DFT results

We ran r2SCAN + spin-orbit coupling on cubic antiperovskite InMn3N and found that its magnetic anisotropy constant is -0.41 MJ/m³, its magnetic anisotropy energy is -0.059 meV per magnetic atom and its spin magnetisation is 0.59 T. As measured, it has a saturation moment per atom of 0.618 μB (perovskite, ferromagnetic, per Mn atom).
When tetragonal CoScBC (space group P4/nmm) is calculated with r2SCAN, the nearest neighbours (B–C) is 1.47 Å, the nearest neighbours (Co–B) is 2.12 Å and the nearest neighbours (Sc–C) is 2.23 Å.
We ran r2SCAN+rVV10 on tetragonal K4GaCl5 (potassium gallium chloride) (space group I4/m) and found that its volume is 29.6 Å³/atom.
When Pd4Cu7Au (space group P-3m1) is calculated with r2SCAN, the mean interband ε2 from 800 to 2500 nm is 19.
We ran r2SCAN+rVV10 on C10H10Cl4CuN2S (space group P-1) and found that its energy of formation is -0.21 eV/atom.
We ran r2SCAN on orthorhombic Sr2MgS3 (strontium magnesium sulfide) (space group Pnma) and found that its electron density of states mass is 0.51 m_e, its effective density of conduction states at 300 K is 9.3e+18 per cm³, its distance to the next conduction band is 0.16 eV, its hole mass is 1.1 m_e, its hole density of states mass is 1.2 m_e and its effective density of valence states at 300 K is 3.5e+19 per cm³.
We ran r2SCAN+rVV10 on BaSr2Te3 (space group Immm) and found that its hole mass (along b) is 0.59 m_e, its hole mass (along c) is 0.70 m_e and its hole mass (along a) is 0.71 m_e.
When cubic NaTl2RuF6 (sodium thallium ruthenium fluoride) (space group Fm-3m) is calculated with r2SCAN, the volume is 15.4 Å³/atom.